Simulation summary

[PET-OMAD-S (machine-learned potential)] Ca1 La3 [P-6m2, hexagonal]: volume = 36 Å³ per atom
[SCAN] Al5 Ir1 Ni2 Ru2 [P4mm, tetragonal], uniaxial strain ε = +1.5% along [100]: density of states within about 0.2 eV of the Fermi level = 0.389 states/eV per atom
[PBEsol] Ca3 Ge1 O1 [Imma, orthorhombic] (remark: without LO-TO splitting): top optical phonon = 381 cm⁻¹
[HSE06] Cu4 In1 La1 [Cmmm, orthorhombic]: theoretical band gap = 0.0 eV
[BLYP] Ir1 Li1 Nb1 Tl1 [F-43m, cubic]: lowest optical phonon at the zone centre (negative if imaginary) = 129.2 cm⁻¹
[BLYP] Au1 Ca1 Cu1 Ge2 [I-4m2, tetragonal]: energy of formation = -0.4 eV per atom
[r²SCAN] Br3 Ca3 P1 [Pm-3m, cubic], uniaxial strain ε = -1.5% along [001]: volume = 28 Å³ per atom
[LDA] anti-CdI2-type Ti2O [P-3m1], +1% uniaxial strain along [1-100]: volume = 12 Å³ per atom